C$_{8}$H$_{9}$NO$_{9}$Zn [P$\bar{1}$, #2]
functional: r²SCAN+rVV10
E$_{f}$: -0.69 eV per atom

CuMgMn$_{3}$O$_{8}$ [C2/m, #12]
functional: r²SCAN+U
E$_{f}$: -1.84 eV per atom

Rb$_{2}$LiFeMo$_{3}$O$_{12}$ [Pnma, #62]
functional: r²SCAN+U
E$_{f}$: -2.07 eV per atom

SrYb$_{4}$Si$_{5}$O$_{17}$ [P2$_{1}$/m, #11]
functional: r2SCAN
E$_{f}$: -3.29 eV per atom

TlCuIO$_{6}$ [P312, #149]
functional: r2SCAN
E$_{f}$: -0.51 eV per atom

Gd1 K2 O8 P2 Rb1 [#164]
functional: r2SCAN
E$_{f}$: -2.78 eV per atom

C$_{12}$H$_{9}$Br$_{3}$N$_{2}$Zn [P$\bar{1}$, #2]
functional: r²SCAN+rVV10
E$_{f}$: -0.10 eV per atom

Ba5Au4Zn [P4/mmm]
functional: r2SCAN
E$_{f}$: -0.64 eV per atom

Mg$_{3}$Zn$_{2}$Ga$_{9}$ [Immm, #71]
functional: r2SCAN
E$_{f}$: -0.04 eV per atom

C$_{10}$H$_{8}$CdCl$_{4}$N$_{2}$ [P2$_{1}$/c, #14]
functional: r²SCAN+rVV10
E$_{f}$: -0.22 eV per atom

ordered PdGa$_{0.5}$Al$_{0.5}$ [P2$_{1}$, #4]
functional: r2SCAN
E$_{f}$: -0.79 eV per atom

half-Heusler TaRuSb
functional: r2SCAN
E$_{f}$: -0.47 eV per atom

Y2MnPt7P3 [I-4m2]
functional: r2SCAN
E$_{f}$: -1.07 eV per atom

HfZrMnSi$_{2}$ [C2/m, #12]
functional: r2SCAN
E$_{f}$: -0.78 eV per atom

BaAcSbTe [R3m, #160]
functional: r²SCAN+rVV10
E$_{f}$: -1.75 eV per atom

Ti$_{2}$Ta$_{4}$Ge$_{3}$C$_{3}$ [C2/c, #15]
functional: r2SCAN
E$_{f}$: -0.67 eV per atom

La$_{2}$RhPdAs$_{2}$O$_{2}$ [P$\bar{4}$m2, #115]
functional: r2SCAN
E$_{f}$: -2.10 eV per atom

La2Mg3Ag2 [C2/m]
functional: r2SCAN
E$_{f}$: -0.19 eV per atom

HoNiSi2 [Cmcm]
functional: r2SCAN
E$_{f}$: -0.88 eV per atom

Cs$_{3}$KNa$_{2}$As$_{2}$ [P3m1, #156]
functional: r²SCAN+rVV10
E$_{f}$: -0.49 eV per atom

Mg$_{6}$NiSn [P4$_{2}$cm, #101]
functional: r2SCAN
E$_{f}$: -0.12 eV per atom

Nb$_{4}$SiBi$_{2}$ [I4/mcm, #140]
functional: r2SCAN
E$_{f}$: -0.32 eV per atom

CsGaBr$_{3}$ [P2$_{1}$/c, #14]
functional: r²SCAN+rVV10
E$_{f}$: -1.42 eV per atom

Pd$_{7}$As$_{2}$Se$_{2}$ [C2/m, #12]
functional: r2SCAN
E$_{f}$: -0.27 eV per atom

Hf$_{2}$CrNi [P4/mmm, #123]
functional: r2SCAN
E$_{f}$: -0.13 eV per atom

Y$_{2}$Ti$_{3}$Ge$_{4}$ [P2$_{1}$/c, #14]
functional: r2SCAN
E$_{f}$: -0.88 eV per atom

Zr$_{2}$NiIn$_{5}$ [P4$_{2}$/mnm, #136]
functional: r2SCAN
E$_{f}$: -0.40 eV per atom

Rb$_{2}$PdSb$_{2}$ [Cmcm, #63]
functional: r²SCAN+rVV10
E$_{f}$: -0.57 eV per atom

KGaGeTe$_{3}$ [Cmcm, #63]
functional: r²SCAN+rVV10
E$_{f}$: -0.54 eV per atom

La4SiTeSe2 [P2/m]
functional: r²SCAN+rVV10
E$_{f}$: -1.84 eV per atom

LiLa4AlO8 [Cmmm]
functional: r2SCAN
E$_{f}$: -3.47 eV per atom

AgMgScF$_{6}$ [P$\bar{3}$1c, #163]
functional: r2SCAN
E$_{f}$: -3.38 eV per atom